V3SnCGe3 (P3m1), on the lattice of SnSi3CGe3 / PBEsol (remark: without LO-TO splitting) / maximum zone-center phonon frequency (no LO-TO splitting): 692 1/cm
Ba2SeH2 (I4/mmm) / HSE06 / theoretical bandgap: 2.98 eV
CdRbAsBr3Cl3 (P1) / HSE06 / theoretical bandgap: 4.08 eV
VTaGe2Si2 (Amm2) / PBEsol+DMFT / maximum PM-phase persistent d-shell moment: 0.198 μ_B / max. d-shell μ_inst: 1.886 μ_B / quasiparticle mass renormalisation: 1.152